First-principles data

At the r2SCAN meta-GGA level, tetragonal Ca-Rh-Pt-Ga compound CaRhPtGa2 in P4/nmm shows an ε″ (interband, 3 eV) of 7.9 and an ε″ (interband, 5 eV) of 5.3.
According to r2SCAN meta-GGA, orthorhombic V-Mo-Ir compound VMo2Ir3 in Pmmm has an ε″ (interband, 3 eV) of 29 and an ε″ (interband, 5 eV) of 12.
According to r2SCAN+rVV10, ZrTe3 in P21/m has an ε″ (interband, 0.5 eV) of 13, an ε″ (interband, 0.75 eV) of 17, an ε″ (interband, 1 eV) of 14, an ε″ (interband, 1.25 eV) of 17, an ε″ (interband, 1.5 eV) of 13 and an ε″ (interband, 2 eV) of 8.0.
At the r2SCAN meta-GGA level, cubic Sc-Mg-Fe compound ScMgFe4 in F-43m shows an ε″ (interband, 0.5 eV) of 65, an ε″ (interband, 0.75 eV) of 77, an ε″ (interband, 1 eV) of 54, an ε″ (interband, 1.25 eV) of 32, an ε″ (interband, 1.5 eV) of 23 and an ε″ (interband, 2 eV) of 14.